DFT results

Ca₅Bi₂O₂ in P4/mmm, No. 123, (001) plane strained biaxially by +3.6%
functional: MS2
onset of the high-absorption region (α ≥ 10/μm): 1.563 eV
reflectance R at λ = 589 nm: 32.42 %
optical constant n at 589 nm: 3.217
Im(ñ) at 589 nm: 1.121
optical constant n at 193 nm: 0.964
Im(ñ) at 193 nm: 1.652

Sr₂OTe in P4/nmm, No. 129, external pressure of 8 GPa
functional: DFT-LDA
onset of the high-absorption region (α ≥ 10/μm): 2.778 eV
reflectance R at λ = 589 nm: 22.98 %
optical constant n at 589 nm: 2.828
Im(ñ) at 589 nm: 0.183
optical constant n at 193 nm: 2.059
Im(ñ) at 193 nm: 1.934

Be₂Zn₂STe₃ in Pmm2, No. 25, external pressure of 0.5 GPa
functional: TASK
onset of the high-absorption region (α ≥ 10/μm): 3.943 eV
reflectance R at λ = 589 nm: 19.09 %
optical constant n at 589 nm: 2.552
Im(ñ) at 589 nm: 0.000
optical constant n at 193 nm: 2.818
Im(ñ) at 193 nm: 2.533

Mg₂SiSe₄ in P3̄m1, No. 164
functional: TPSSh
onset of the high-absorption region (α ≥ 10/μm): 3.990 eV
reflectance R at λ = 589 nm: 18.89 %
optical constant n at 589 nm: 2.538
Im(ñ) at 589 nm: 0.002
optical constant n at 193 nm: 2.661
Im(ñ) at 193 nm: 1.428

ε-FeSi, (110) plane strained biaxially by -1.5%
functional: DFT (PBEsol)
onset of the high-absorption region (α ≥ 10/μm): 0.214 eV
reflectance R at λ = 589 nm: 44.78 %
optical constant n at 589 nm: 3.626
Im(ñ) at 589 nm: 2.206
optical constant n at 193 nm: 2.909
Im(ñ) at 193 nm: 2.380

tetragonal β-Bi₂O₃
functional: DFT (PBEsol)
onset of the high-absorption region (α ≥ 10/μm): 2.786 eV
reflectance R at λ = 589 nm: 24.91 %
optical constant n at 589 nm: 2.988
Im(ñ) at 589 nm: 0.106
optical constant n at 193 nm: 1.953
Im(ñ) at 193 nm: 1.856
lab value: Bi2O3 (monoclinic, P21/c): refractive index = 2.45 (at 589 nm, only one index listed)

InLaGe₂O₇ in C2/m, No. 12
functional: DFT (PBEsol)
onset of the high-absorption region (α ≥ 10/μm): 4.213 eV
reflectance R at λ = 589 nm: 11.89 %
optical constant n at 589 nm: 2.053
Im(ñ) at 589 nm: 0.000
optical constant n at 193 nm: 2.265
Im(ñ) at 193 nm: 0.834

Na₂TlCl₅ in I4mm, No. 107
functional: HSE06 hybrid DFT
onset of the high-absorption region (α ≥ 10/μm): 4.342 eV
reflectance R at λ = 589 nm: 4.305 %
optical constant n at 589 nm: 1.524
Im(ñ) at 589 nm: 0.000
optical constant n at 193 nm: 1.468
Im(ñ) at 193 nm: 0.853

SiH4 in C2/c
functional: DFT-LDA
onset of the high-absorption region (α ≥ 10/μm): 6.414 eV
reflectance R at λ = 589 nm: 6.282 %
optical constant n at 589 nm: 1.669
Im(ñ) at 589 nm: 0.000
optical constant n at 193 nm: 2.698
Im(ñ) at 193 nm: 0.150

MgBeZn₂S₄ in I4̄2m, No. 121
functional: r2SCAN meta-GGA
onset of the high-absorption region (α ≥ 10/μm): 4.588 eV
reflectance R at λ = 589 nm: 16.26 %
optical constant n at 589 nm: 2.352
Im(ñ) at 589 nm: 0.000
optical constant n at 193 nm: 3.120
Im(ñ) at 193 nm: 1.911

ordered Hf₀.₅Zr₀.₅O₃ in Pm, No. 6
functional: r2SCAN+D3(BJ)
onset of the high-absorption region (α ≥ 10/μm): 6.046 eV
reflectance R at λ = 589 nm: 12.25 %
optical constant n at 589 nm: 2.077
Im(ñ) at 589 nm: 0.000
optical constant n at 193 nm: 2.853
Im(ñ) at 193 nm: 0.352

Tl₂ZnF₄ in I4/mmm, No. 139, (001) plane strained biaxially by -1%
functional: r2SCAN meta-GGA
onset of the high-absorption region (α ≥ 10/μm): 4.218 eV
reflectance R at λ = 589 nm: 10.33 %
optical constant n at 589 nm: 1.947
Im(ñ) at 589 nm: 0.000
optical constant n at 193 nm: 1.855
Im(ñ) at 193 nm: 0.785

chalcopyrite MgSiP₂, under uniaxial strain of +1% in the [100] direction
functional: r2SCAN meta-GGA
onset of the high-absorption region (α ≥ 10/μm): 3.090 eV
reflectance R at λ = 589 nm: 27.23 %
optical constant n at 589 nm: 3.183
Im(ñ) at 589 nm: 0.002
optical constant n at 193 nm: 1.819
Im(ñ) at 193 nm: 2.508

Sn₂MgO₃ in Pmn2₁, No. 31, (001) plane strained biaxially by +2%
functional: LAK
onset of the high-absorption region (α ≥ 10/μm): 2.220 eV
reflectance R at λ = 589 nm: 24.54 %
Im(ñ) at 589 nm: 0.287
optical constant n at 193 nm: 1.669
Im(ñ) at 193 nm: 1.000

MgLi₂SiS₄ in I4̄2m, No. 121
functional: HSEsol
onset of the high-absorption region (α ≥ 10/μm): 5.235 eV
reflectance R at λ = 589 nm: 12.40 %
optical constant n at 589 nm: 2.087
Im(ñ) at 589 nm: 0.000
optical constant n at 193 nm: 3.114
Im(ñ) at 193 nm: 0.956

BaAgPO4 in P-421m
functional: HSE06 hybrid DFT
onset of the high-absorption region (α ≥ 10/μm): 6.771 eV
reflectance R at λ = 589 nm: 5.379 %
optical constant n at 589 nm: 1.604
Im(ñ) at 589 nm: 0.000
optical constant n at 193 nm: 1.806
Im(ñ) at 193 nm: 0.110